monoclinic SnSbTe3 [P21/m, No. 11]
functional: r²SCAN+rVV10
shortest Sb–Te bond length: 2.95 Å
shortest Sn–Te bond length: 2.99 Å

monoclinic RbTl2PaCl8 [P2/m, No. 10]
functional: r²SCAN+rVV10
shortest Pa–Cl bond length: 2.53 Å
shortest Tl–Cl bond length: 2.89 Å
shortest Rb–Cl bond length: 3.31 Å

orthorhombic Sc5SbS4 [Immm, No. 71]
functional: DFT-r2SCAN
shortest Sc–S bond length: 2.57 Å
shortest Sc–Sb bond length: 2.70 Å

monoclinic ordered Sb2Se1.5S1.5 [P21/m, No. 11]
functional: r²SCAN+rVV10
shortest Sb–S bond length: 2.46 Å
shortest Sb–Se bond length: 2.66 Å

luzonite-type In0.75Ga0.25As [P-43m, No. 215]
functional: r²SCAN+rVV10
shortest Ga–As bond length: 2.48 Å
shortest In–As bond length: 2.62 Å

double perovskite La2NiIrO6
functional: r²SCAN+U
shortest Ir–O bond length: 2.00 Å
shortest Ni–O bond length: 2.05 Å
shortest La–O bond length: 2.40 Å

PtSn4 [Ccce]
functional: DFT-r2SCAN
shortest Pt–Sn bond length: 2.80 Å

monoclinic Cr4As3 [Cm, No. 8]
functional: DFT-r2SCAN
shortest Cr–As bond length: 2.53 Å

B2 TiRu
functional: DFT-r2SCAN
shortest Ti–Ru bond length: 2.66 Å

monoclinic C7H7ClCoN2O4 [C2/c, No. 15]
functional: r²SCAN+rVV10
shortest C–H bond length: 1.08 Å
shortest C–O bond length: 1.25 Å
shortest C–N bond length: 1.33 Å
shortest Co–O bond length: 2.02 Å
shortest Co–Cl bond length: 2.59 Å

monoclinic InSbSe [Pm, No. 6]
functional: r²SCAN+rVV10
shortest In–Se bond length: 2.63 Å
shortest In–Sb bond length: 2.81 Å

Ag2CdSiS4 [Pmn21]
functional: DFT-r2SCAN
shortest Si–S bond length: 2.13 Å
shortest Ag–S bond length: 2.52 Å
shortest Cd–S bond length: 2.53 Å

quadruple perovskite BiMn7O12 [Cm, No. 8]
functional: r²SCAN+U
shortest Mn–O bond length: 1.92 Å
shortest Bi–O bond length: 2.33 Å

Ti2Ag [I4/mmm]
functional: DFT-r2SCAN
Ti–Ti nearest-neighbor distance: 2.79 Å
shortest Ti–Ag bond length: 2.91 Å

tetragonal Ba3RuO7 [P4/mbm, No. 127]
functional: DFT-r2SCAN
shortest Ru–O bond length: 1.85 Å
shortest Ba–O bond length: 2.68 Å

monoclinic chromium tetraphosphide (CrP4) [C2/c, No. 15]
functional: DFT-r2SCAN
P–P nearest-neighbor distance: 2.20 Å
shortest Cr–P bond length: 2.32 Å